formula	symmetry	case	functional	remark	result	expt.
BaAlBO3F2	P63/m, No. 176	neutral V_{B} defect, relative to the pure elements, supercell of 48 atoms	r²SCAN	-	formation energy 12.04 eV	-
Ba2Mn2As2O	C2/m	-	r²SCAN	-	lattice constant a 12.04 Å; lattice constant b 4.200 Å; lattice constant c 7.529 Å	-
cesium molybdenum arsenide Cs2Mo3As3	P-6m2, No. 187	Pb_{As} defect (site 2 of 2), 1-in-12 replacement	vdW-DF	-	density of states within about 0.4 eV of the Fermi level 0.551 states/eV per atom	-
HfSHBr	-	Ta substituting for Hf in a sheet, 1 in 9	LAK	doubtful: it includes the strain energy of another functional's geometry	substitution energy 3.22 eV	-
Ge3As2P	C2/m, No. 12	2D sheet, 1L	MACE-MPA-0+D3(BJ) (machine-learned potential)	-	cleavage energy 0.56 J/m2	-
Ag2SnSTe2	Cmc21, No. 36	-	GGA-PBEsol	-	formation energy -0.11 eV/atom	-
Al2O3 (aluminium oxide)	Cmc21, No. 36	(100) surface, 14.6 Å thick film	optB88-vdW	-	electron affinity 6.71 eV	Al2O3 (amorphous): electron affinity = 3 eV
MgPb3S4	R-3m	-	GGA-PBEsol	-	calculated band gap 0.20 eV	-
Ga8P2As4BiSb	I-42m, No. 121	-	PET-MAD-S 1.6 (machine-learned potential)	-	volume 23.9 Å³/atom	-
lithium ruthenium hydride Li4RuH6	R-3c, No. 167	-	HSE	-	calculated widest gap near the Fermi level 3.886 eV; calculated gap between filled and empty levels 3.886 eV	-
La-Ni-Ga compound La2Ni2Ga	C2/c, No. 15	-	GGA-PBEsol	without LO-TO splitting	highest zone-center phonon 184 cm-1	-
platinum telluride PtTe	R-3m, No. 166	I_{Te} defect, 1-in-26 replacement	PET-OMat-S (machine-learned potential)	doubtful: it includes the strain energy of another functional's geometry	substitution energy 0.39 eV	-